{"compound": "ordered Hf0.5Ti0.5B2", "space_group": "P6/mmm", "system": "spin-orbit: if heavy", "method": "Ziman's formula (on r2SCAN's electron-phonon coupling, with PBEsol's spin-orbit correction)", "temperature coefficient of the phonon-limited resistivity at room temperature (r2SCAN, with any spin-orbit correction) [% per K]": 0.527}